formula, system, functional, remark, result
bare NiAl(110), "Al atom (bonded to H and N, and to 2 Ni of the surface) of intact adsorbed AlH3(NMe3), coverage 1.08 per nm²", RPBE ΔSCF on r2SCAN+rVV10 geometries, not checked against measurements, "core-level Al 2p3/2 binding-energy shift (relative to Al bonded to 3 H and N in gaseous AlH3(NMe3), after adding the adsorbate-free surface's work function) -0.57 eV"
hydroxyl-terminated α-Al2O3(0001) at a bridging OH coverage of 15.3 nm⁻², "Al atom (bonded to 3 F, and to O of the surface) of intact adsorbed AlF3, adsorbate coverage of 0.73 per nm²", r2SCAN ΔSCF on r2SCAN+rVV10 geometries, not checked against measurements, "Al 2p3/2 BE shift from Al with 3 bonded F neighbors in AlF3 vapor -4.05 eV; Al 2p3/2 BE shift, initial-state part (reference: Al bonded to 3 F in gas-phase AlF3) -2.45 eV; final-state term of ΔBE(Al 2p3/2) vs. gas-phase AlF3 (reference Al bonded to 3 F) -1.60 eV"
clean RuAl(110) surface, "surface Al atom (bonded to 6 Ru and 4 Al, and to Al of the adsorbate; 0.1 Å below the adsorbate-free surface's top heavy atom) beside intact adsorbed AlMe3, adsorbate coverage of 1.00 per nm²", PBEsol ΔSCF on r2SCAN+rVV10 geometries, "its lab check passed, but had no case like this", Al 2p3/2 binding energy shift relative to the substrate peak 0.15 eV